rev-vdW-DF2 predicts that the band of the bend of SiH bonded to three Si (the lower in wavenumber of 2 such; one mode per cell) at the reacting site before the step SiH3CH3(g) → SiH2CH3* + H* (at two bonded surface atoms (bare Si and bare Si)) on otherwise H-saturated Si(110) surface (simulation cell of 1.3 nm²) has a harmonic vibrational wavenumber ν̃ of 568 cm⁻¹.